Calculated properties

With DFT-PBEsol, we obtain for the (10-11) surface of Mg6PtAg2 in P-3m1 (14.7 Å film) a mean density of states in a window of roughly ±0.2 eV centred on E_F of 0.402 states/eV per atom.

Calculations on Mg3MoN4 (100) in C2/m (9.0 Å thick film) with HISS yield a calculated direct band gap of 4.003 eV.

With DFT-PBEsol, we obtain for Ni5PtAl2 in I4/mmm a VRH Poisson's ratio of 0.299, an isotropic aggregate V_P of 5.924 km/s, a polycrystalline shear wave velocity of 3.169 km/s and an elastic-constant Debye temperature T_D of 465.4 K.

With PET-OMat-S (machine-learned potential), we obtain for V2ZnHg3Ga2 in Fmmm a polycrystalline shear wave velocity of 1.696 km/s and an elastic-constant Debye temperature T_D of 218.8 K.